Calculated properties

crystal; case; theory; remark; ¹⁷O QCC (C_Q) [MHz]
amorphous InGaZnO4 (cooled at 3 K/ps); "O atom (bonded to 2 In, 1 Ga and 1 Zn; 2.66 Å from the defect) at interstitial H (charge -1; as H on metal; nearest metals Ga at 1.6 Å, Zn at 1.8 Å, Zn at 2.5 Å, Ga at 2.6 Å and Zn at 2.7 Å)"; LAK on r2SCAN geometries; "such values missed their lab check; a learned potential made the glass; usually not the lowest form at this charge; the sign means little, as η is near 1"; -1.28